DFT results

## RbCaH2F (P4/mmm), K substituting for Rb, 1 in 6
DFT-PBEsol results
calculated width of the largest electronic gap close to EF: 2.839 eV
calculated electronic gap between occupied and empty levels: 2.839 eV

## CoFCl, sheet
TASK results
largest single-site spin moment (m_max): 2.666 μ_B

## Y4AlS3 (Cmmm), neutral Y self-interstitial (Y_i), 32-atom simulation cell
DFT (LDA) results
DOS within ~0.4 eV of EF: 0.442 states/eV per atom

## SrAs (P-6m2), (11-20) surface, 12.0 Å film
optB88-vdW results
remark: doubtful: it includes the strain energy of another functional's geometry
E_surf: 1.0 J/m2